DFT results

We ran r2SCAN on Cd2 La3 Pt4 Zn2 (space group Imm2) and found that its mean Cd–neighbor distance (10 nearest neighbors) is 3.050 Å.